When GaN: GaN with 2 C added and 1 N removed, structure 275893 is calculated with DFT (r2SCAN), the energy from the start is -0.52 eV.
When TlLaF₄ (P4/mmm, tetragonal) is calculated with DFT (r2SCAN), the density is 6.30 g/cm³, the energy above competing phases is 40 meV/atom and the cohesive energy is 5.18 eV/atom.